Task: estimate the DFT-r2SCAN result for GeHf<sub>3</sub>O<sub>8</sub> [I-42m, no. 121].
Answer: lowest q = 0 optical phonon frequency ν<sub>opt</sub> (minus sign if imaginary) 89.36 1/cm, directionally averaged lattice thermal conductivity κ<sub>L</sub> at 300 K 3.665 W/(m K), κ<sub>L</sub> perpendicular to c at 300 K 3.915 W/(m K), lattice thermal conductivity κ<sub>L</sub> along c at 300 K 3.165 W/(m K) and mean κ<sub>lat</sub> of the monoisotopic crystal at T = 300 K 3.674 W/(m K)

Task: estimate the DFT-r2SCAN result for WAl2 [Cmcm] (at 1.5 GPa).
Answer: lowest q = 0 optical phonon frequency ν<sub>opt</sub> (minus sign if imaginary) 130.7 1/cm

Q: What does DFT-HSE06 give for B<sub>2</sub>CaO<sub>6</sub>Ti [R-3c, no. 167]?
A: The lowest q = 0 optical phonon frequency ν<sub>opt</sub> (minus sign if imaginary) is 68.53 1/cm.

Task: estimate the DFT-PBEsol result for SrH2PbO2BrCl [Cm] (+2% uniaxial strain along [100]).
Answer: lowest q = 0 optical phonon frequency ν<sub>opt</sub> (minus sign if imaginary) 47.62 1/cm, relative permittivity ε<sub>r</sub> (electronic contribution, averaged over directions) 3.905 and zero-frequency electronic refractive index (directional average) 1.976

Q: What does DFT-r2SCAN give for CdNZr<sub>2</sub> [Cmcm, no. 63]?
A: The lowest q = 0 optical phonon frequency ν<sub>opt</sub> (minus sign if imaginary) is 61.96 1/cm.

Task: estimate the optB88-vdW result for γ-titanium monoaluminide.
Answer: lowest q = 0 optical phonon frequency ν<sub>opt</sub> (minus sign if imaginary) 259.0 1/cm

Q: What does DFT-PBEsol give for VRu2Si [Fm-3m] (at 7.5 GPa) (remark: not the ground state)?
A: The lowest q = 0 optical phonon frequency ν<sub>opt</sub> (minus sign if imaginary) is 251.1 1/cm.

Q: What does DFT-PBEsol give for AsGa<sub>5</sub>InN<sub>5</sub> [P3m1, no. 156]?
A: The lowest q = 0 optical phonon frequency ν<sub>opt</sub> (minus sign if imaginary) is 42.51 1/cm.

Task: estimate the EAM (force field) result for AgAl<sub>7</sub> [P-1, no. 2].
Answer: lowest q = 0 optical phonon frequency ν<sub>opt</sub> (minus sign if imaginary) 95.38 1/cm

Q: What does vdW-DF-C09 give for Cu<sub>2</sub>Pt [P-3m1, no. 164]?
A: The lowest q = 0 optical phonon frequency ν<sub>opt</sub> (minus sign if imaginary) is 88.03 1/cm.

Task: estimate the DFT-PBEsol result for Ag2CuSiSSe3 [Cm] (on the lattice of Ag2CdSiSSe3).
Answer: lowest q = 0 optical phonon frequency ν<sub>opt</sub> (minus sign if imaginary) 49.31 1/cm

Q: What does vdW-DF3-opt2 give for barium silicide (BaSi<sub>2</sub>) [P4<sub>3</sub>32, no. 212] (under uniaxial strain of +1.5% in the [001] direction)?
A: The lowest q = 0 optical phonon frequency ν<sub>opt</sub> (minus sign if imaginary) is 55.66 1/cm.